Calculations on a neutral In vacancy in Mg6LaIn2 [P4/mmm] (36-atom cell, from the pure elements) with GGA-PBEsol yield a defect formation enthalpy ΔH_f of 0.98 eV.

Calculations on Ba6ZrO8 [Fm-3m] with SevenNet-l3i5 (machine-learned potential) yield a longitudinal acoustic velocity (polycrystalline average) of 4.821 km s⁻¹, a transverse acoustic velocity v_T in polycrystalline form of 2.723 km s⁻¹ and a Debye temperature derived from elastic moduli of 323.5 K.

Calculations on a neutral Mg antisite on the In site in MgPd3In3 [R-3m] (28-atom cell, from the pure elements) with HSE (remark: doubtful: it includes the strain energy of another functional's geometry) yield a defect formation enthalpy ΔH_f of -0.35 eV.

With GGA-PBEsol, we obtain for VNbO4 [I41/a] a mean atomic volume of 9.9 A^3/atom.

Calculations on Fe8Pt [I4/mmm] with HSE (remark: doubtful: it includes the strain energy of another functional's geometry) yield an E_form of -0.11 eV/atom.

Calculations on Co8Mn3AlGa4 [Pm-3m] with r²SCAN yield a mean atomic volume of 11.5 A^3/atom.

Calculations on a Cl-on-Se substitution in ordered BaSe0.5Te0.5 [Pmmn] (1 in 8) with r²SCAN yield a length of lattice vector a of 4.822 Å, a cell length b of 6.869 Å, a c lattice constant of 9.678 Å, an average distance from the impurity site to the 6 nearest atoms of 3.455 Å and a lattice volume change on a per-atom basis of -0.667 %.

With r²SCAN, we obtain for a neutral Sn self-interstitial in La2Rh4CuSn3 [P-4m2] (30-atom cell) an electronic density of states near the Fermi level (within about 0.4 eV) of 0.536 states/eV per atom.